Calculated properties

When monoclinic Sn4TeSeS6 in C2 (2/2 superlattice) is calculated with DFT (LDA), the theoretical VBM–CBM gap is 1.4 eV. When ZrWSSe3 in P-3m1 (2 + 2 superlattice) is calculated with rVV10, the density of states within about 0.4 eV of the Fermi energy is 0.258 states/eV per atom.